DFT results

rev-vdW-DF2//r2SCAN+rVV10 gives the reaction Mo(PhEt)2 → Mo(PhEt)* + PhEt (with further changes of bonds; Mo(PhEt)2 = bis(ethylbenzene)molybdenum) on amorphous SiO₂ after drying, with exposed, strained Si and a free OH coverage of 1.4 per nm² (1.45 nm² cell) (remark: r2SCAN+rVV10 missed its lab check on barriers; a lower path may exist; a spin crossing wasn't calculated; one patch of a glass that a learned potential made; other bonds change too; the path was followed in a higher electronic state; the saddle may be that of another motion; the slab has a lower form) a barrier height measured from the adsorbed state of 1.20 eV and an energy of the transition state with respect to the separated reactants of 0.24 eV.
optB88-vdW//r2SCAN+rVV10 predicts that HfCl4 adsorbed on a full inhibitor layer of pyridine (bound by pyridine → C5H4N* + H*; 2.0 per nm²) on a-MoO₃ with 4.1 OH/nm² (Mo native oxide model) (1.46 nm² cell) (remark: not checked against measurements; its electronic state is in doubt; one patch of a glass that a learned potential made) has a non-dissociative adsorption energy (negative if bound) of -2.06 eV.
optB88-vdW//r2SCAN+rVV10 predicts that the reaction HfCl4 → HfCl3* + Cl* at a full inhibitor layer of benzoic acid (bound by PhCOOH + OH* → C7H5O2* + H2O; 5.0 per nm²), less one molecule per cell, on amorphous HfO2 with 6.7 OH per nm² (1.19 nm² cell) (remark: not checked against measurements; one patch of a glass that a learned potential made) has a reaction energy before product desorption, relative to the separated reactants of -0.59 eV.
transition-state theory on optB88-vdW//r2SCAN+rVV10 predicts that the reaction Hf(NMe2)4 → C8H23HfN4* + H* (by C-H scission; Hf(NMe2)4 = tetrakis(dimethylamido)hafnium) at a full inhibitor layer of aniline (bound by aniline → C6H6N* + ½ H2; 3.3 per nm²) on bare Ru(101̄0) surface (0.92 nm² cell, gas at 10 Pa) (remark: not checked against measurements; an unconfirmed saddle; crowded by its periodic images; its electronic state is in doubt; r2SCAN+rVV10's magnetism here may be an artefact; the inhibitors move aside, over an unknown barrier; with estimated vibrations) has a log10[k(250 °C)/s⁻¹] for the adsorbed precursor state reacting of -9.0.
r2SCAN+rVV10 predicts that the reaction Mo(cht)(CO)3 → Mo(cht)(CO)2* + CO* (Mo(cht)(CO)3 = tricarbonyl(cycloheptatriene)molybdenum) at a full inhibitor layer of butylphosphonic acid (bound by BuPO3H2 → PC4H10O3* + ½ H2; 5.4 per nm²) on bare W(110) surface (1.48 nm² cell) (remark: not checked against measurements; a structure isn't fully relaxed; from a constrained structure, not a true saddle) has an energy of the transition state with respect to the separated reactants of 8.02 eV, a barrier height measured from the adsorbed state of 8.68 eV and an ETS(inhibited) − ETS(uninhibited), each at its best site of 14.09 eV.
transition-state theory on rev-vdW-DF2//r2SCAN+rVV10 gives MoO2Cl2 adsorbed on a full inhibitor layer of butanethiol (bound by BuSH → C4H9S* + ½ H2; 5.0 per nm²) on Mo(110), with half a layer of O in threefold hollows (2×1) (1.82 nm² cell, gas at 10 Pa) (remark: not checked against measurements; with estimated vibrations) a log10 of the equilibrium fractional coverage of the molecular (non-dissociated) precursor state at 400 °C, ignoring its reactions of -9.0.
optB88-vdW//r2SCAN+rVV10 gives the reaction 2 SiC4H11O3* → SiC4H12O3* + C4H9 + SiHO3* at a full inhibitor layer of butyltrihydroxysilane (bound by Si(nBu)(OH)3 → SiC4H11O3* + ½ H2; 5.6 per nm²) on clean TiN (100) facet (1.78 nm² cell) (remark: r2SCAN+rVV10 missed its lab check on layers' densities and losses; other bonds change too) an energy barrier of 3.23 eV.
transition-state theory on r2SCAN+rVV10 predicts that the reaction Ru(EtCp)2 → C14H17Ru* + H* (by C-H scission; Ru(EtCp)2 = bis(ethylcyclopentadienyl)ruthenium) at a full inhibitor layer of (dimethylamino)dimethyl(octyl)silane (bound by SiMe2(nOct)(NMe2) → SiC12H28N* + ½ H2; 1.3 per nm²) on bare Cu(111) surface (1.48 nm² cell, gas at 10 Pa) (remark: not checked against measurements; an unconfirmed saddle; the inhibitors move aside, over an unknown barrier; with estimated vibrations) has an Arrhenius Ea of the reaction from the adsorbed state at 250 °C of 1.56 eV, a log10(ν / s⁻¹) of the reaction out of the adsorbed state at 250 °C of 13.9, a log10[k(250 °C)/s⁻¹] for the adsorbed precursor state reacting of -1.2, a log10 of the reverse rate constant in s⁻¹ at 250 °C of 2.8 and a log10 of the reactive sticking coefficient at 250 °C of -13.3.
HSE06-D3(BJ)//r2SCAN+rVV10 gives the reaction N-H* + MoCp2H2 → N-MoH2(C5H5)* + CpH (MoCp2H2 = bis(cyclopentadienyl)dihydridomolybdenum) at a full inhibitor layer of acetic acid (bound by AcOH + NH2* → C2H3O2* + NH3; 4.3 per nm²) on amorphous Si3N4 with 4.3 NH2 and 4.3 NH per nm² (1.16 nm² cell) (remark: not checked against measurements; from a constrained structure, not a true saddle; its edge-sharing tetrahedra may be unusually reactive; one patch of a glass that a learned potential made; the slab has a lower form) an energy of the transition state with respect to the separated reactants of 2.80 eV, a barrier height measured from the adsorbed state of 3.70 eV and an ETS(inhibited) − ETS(uninhibited), each at its best site of 1.37 eV.